Calculated properties

When Cd3ZnSe2Te2 [P3m1, #156] is calculated with GGA-PBE, the formation enthalpy is -0.51 eV atom⁻¹.

When PbCaNb2O6 [P4/mmm, #123] is calculated with MACE-MPA-0 (machine-learned potential), the formation enthalpy is -2.46 eV atom⁻¹.